Simulation summary

1. hexagonal Ti2InN(0001)/monoclinic TaSe3(10-1): r²SCAN+rVV10 ideal work of separation 2.57 J/m2, shortest film–substrate distance 2.36 Å, contact potential difference Φ(film) − Φ(substrate) -0.39 eV
2. cubic TiC(100)/tetragonal Ba2Nb5O9(001): r²SCAN+rVV10 ideal work of separation 2.65 J/m2, shortest film–substrate distance 2.14 Å, contact potential difference Φ(film) − Φ(substrate) 1.50 eV
3. ZrAl3 on AlGaN2(10-10): r²SCAN with HSE06 band edges (remark: this method failed its lab check) electron barrier height 1.93 eV, hole barrier height 2.25 eV
4. hexagonal SrPd5(11-21)/orthorhombic Si2N2O(110) Schottky contact: r²SCAN+rVV10 with HSE06 band edges (remark: this method failed a lab check: a barrier's change between two metals on one substrate) electron barrier height 4.08 eV, hole barrier height 2.57 eV
5. Pmmn Cu3Al(001) on I-42d ZnSiAs2(110): r²SCAN+rVV10 (remark: this method failed a lab check: work of separation) ideal work of separation 1.47 J/m2
6. Sr on In2AsP(110): r²SCAN with HSE06 band edges (remark: this method failed a lab check: a barrier's change between two contacts on one III–V crystal; this method failed a lab check: a barrier's change between two nitrides or other such compounds on Si or Ge) electron barrier height 0.00 eV, hole barrier height 0.75 eV
7. P213 RhSi(100) on I222 Ag2BaSnSe4(001): r²SCAN+rVV10 with HSE06 band edges (remark: this method failed a lab check: a barrier's change between two metals on one substrate) electron barrier height 0.78 eV, hole barrier height 0.09 eV
8. YSi on GaP(001): DFT (r2SCAN) energy per unit interface area -0.35 J/m2
9. Si(100)/Y5Si3 interface, with interfacial Er: DFT (r2SCAN) energy per unit interface area 0.16 J/m2
10. cubic ScPd3(100)/cubic InP(110) Schottky contact: r²SCAN+rVV10 with HSE06 band edges (remark: this method failed a lab check: a barrier's change between two metals on one substrate) electron barrier height 0.29 eV, hole barrier height 1.09 eV
11. Ta(110) on Pd2Si(10−11) (Fe2P structure): r²SCAN+rVV10 separation between the metal and substrate slabs 1.85 Å
12. tetragonal HfO2(001)/hexagonal Na3As(0001): r²SCAN+rVV10 ideal work of separation 0.67 J/m2, shortest film–substrate distance 2.26 Å, interface dipole potential 1.28 eV
13. Pnma Cr3C2(001) on P6/mmm HfB2(11-20): r²SCAN+rVV10 ideal work of separation 5.41 J/m2, shortest film–substrate distance 1.72 Å, contact potential difference Φ(film) − Φ(substrate) 0.30 eV
14. Ge(111)/PdSn interface: r²SCAN with HSE06 band edges (remark: this method failed its lab check) electron barrier height 0.69 eV, hole barrier height -0.04 eV
15. cubic Nb(110)/hexagonal BaAgP(11-20): r²SCAN+rVV10 (remark: this method failed a lab check: work of separation) ideal work of separation 2.29 J/m2
16. orthorhombic Ba2PdF6(100)/orthorhombic BaTiO3(100): r²SCAN+rVV10 ideal work of separation 1.56 J/m2, shortest film–substrate distance 1.94 Å, interface dipole potential -0.47 eV
17. I-42d CdGeAs2(110) on P-4m2 AlInP2(100) [zincblende (110)], fit 3: r²SCAN+rVV10 with dielectric-dependent hybrid r²SCAN band edges (remark: this method missed its lab check) valence band offset (film relative to the substrate) 0.77 eV, conduction band offset (film relative to the substrate) -1.14 eV
18. cubic PtAl(111)/cubic NiSi2(111): r²SCAN+rVV10 ideal work of separation 3.50 J/m2, shortest film–substrate distance 2.42 Å, contact potential difference Φ(film) − Φ(substrate) -0.05 eV
19. trigonal Ni2In3(10-10)/cubic ZnSe(110): r²SCAN+rVV10 (remark: this method failed a lab check: work of separation) ideal work of separation 0.89 J/m2
20. Rh(111) in contact with Sr-terminated SrHfO3(101): r²SCAN+rVV10 (remark: this method failed a lab check: a work of adhesion's change between two substrates) ideal work of separation 1.14 J/m2, Wad (capped at 2γ_metal) 1.14 J/m2, wetting angle 125 deg
21. S incorporated on Ge or Si sites at the boundary between the Ge layer and the underlying Si(111), 1.95 x 10^14 cm^-2: DFT (r2SCAN) energy on the substitutional site in the interior of Ge relative to the main interface site 0.49 eV
22. cubic YP(100)/cubic Th3P4(100) Schottky contact: r²SCAN+rVV10 with HSE06 band edges (remark: this method failed a lab check: a barrier's change between two metals on one substrate) electron barrier height 0.29 eV, hole barrier height 0.26 eV
23. AlN(000-1)/ScPd3 interface: DFT (r2SCAN) energy per unit interface area 1.71 J/m2
24. P-4m2 AlGaAs2(100) [zincblende (110)] on P42/nmc HgI2(001): r²SCAN+rVV10 with HSE06 band edges valence band offset (film relative to the substrate) 0.62 eV, conduction band offset (film relative to the substrate) 0.60 eV
25. F_i at the NiSi0.5Ge0.5(010)/Si0.5Ge0.5(001) interface, 1.62 x 10^14 cm^-2: hybrid DFT (HSE06) (remark: another sort of site lies lower; a nearly equal site gives another shift; a lone dopant may differ; an idealized interface; the same calculation in r2SCAN failed its lab check) energy of the interstitial configuration in the interior of the Si0.5Ge0.5 layer, measured from the primary interface site 1.12 eV, energy of the interstitial configuration at the interface, measured from the primary interface site -0.03 eV, total energy with the impurity replacing Si in the first atomic layer of NiSi0.5Ge0.5 minus that with it at the main interface site -0.05 eV, energy of the interstitial configuration in the interior of the NiSi0.5Ge0.5 layer, measured from the primary interface site 2.34 eV
26. tetragonal Pt2Si(112)/tetragonal InGaP2(112) [zincblende (110)] Schottky contact: r²SCAN+rVV10 with HSE06 band edges (remark: this method failed a lab check: a barrier's change between two metals on one substrate) electron barrier height 0.81 eV, hole barrier height 0.97 eV
27. CdS(000-1)/LuSi interface: r²SCAN with HSE06 band edges (remark: this method failed its lab check) electron barrier height -0.23 eV, hole barrier height 2.39 eV
28. β-Ga2O3(010)/NbIr interface: r²SCAN with HSE06 band edges (remark: this method failed its lab check) electron barrier height 0.31 eV, hole barrier height 3.87 eV
29. Ti5Si3 on AlP(001): DFT (r2SCAN) energy per unit interface area 0.77 J/m2
30. Ca2N–monolayer WSSe (S side down) interface: r²SCAN+rVV10 with HSE06 band edges (remark: this method failed a lab check: a barrier's change between two contacts, against spectra) electron barrier height 0.51 eV, hole barrier height 1.42 eV
31. cubic VRh3(100)/tetragonal ZrO2(001): r²SCAN+rVV10 (remark: this method failed a lab check: work of separation) ideal work of separation 2.79 J/m2
32. rhombohedral PdCoO2(0001)/rhombohedral KLaTe2(10-14): r²SCAN+rVV10 shortest film–substrate distance 2.50 Å, interface dipole potential 1.06 eV